Crystal  Symmetry  System  Theory  Result
B$_{2}$PSb  #160  biaxial ε$_{∥}$ = +3%, (0001) plane  DFT (r2SCAN)  lowest q = 0 optical phonon frequency ν$_{opt}$ (minus sign if imaginary) 155.4 cm^-1; orientation-averaged phonon thermal conductivity at room temperature 89.69 W/(m K); lattice contribution to the thermal conductivity normal to the c axis at room temperature 88.34 W/(m K); lattice thermal conductivity parallel to c (300 K) 92.39 W/(m K); average κ$_{L}$ at room temperature (isotopically pure) 97.95 W/(m K)
CsCdClBr$_{2}$  #11  -  DFT (r2SCAN)  mean distance d$_{avg}$ of the 8 nearest atoms from the Cs site 3.663 Å